When an interface-adjacent H interstitial in the SiO₂/GaN(11̄00) heterostructure (2.1 Å inside a-SiO₂ from interface 1, coordinated by 1 O (q = +1) or 1 Ga (q = -1)) is calculated with HISS (remark: one site in one model; the H stays a proton, with its electrons on the stack's own atoms; its depth differs with its charge; the same calculation in HSE06 missed its lab check), the effective correlation energy U (charge 0) is -0.18 eV.